Calculated properties

crystal; symmetry; theory; net magnetization [Bohr magnetons per atom]; measured
YTiO3; R3c; DFT-HSE06; 0.2; YTiO3 (phase not stated): saturation moment per atom = 0.168 μB (single crystal, 4.2 K)